First-principles data

| Formula | Symmetry | System | Method | Result |
|---|---|---|---|---|
| tetragonal ordered PdAl0.5Ga0.5 | P4/mmm, #123 | superlattice with a 3 + 3 repeat | DFT (r2SCAN) | average DOS within approximately ±0.4 eV of the Fermi level 0.327 states/eV per atom; Hill shear modulus 41.46 GPa; VRH Young's modulus 114.6 GPa; VRH Poisson's ratio 0.382; polycrystalline longitudinal sound velocity 4.930 km/s; isotropic aggregate V_S 2.154 km/s |
| LaYIr2As2 | Imm2 | 1 + 1 superlattice | DFT (PBEsol) | average volume per atom 20.7 A^3/atom |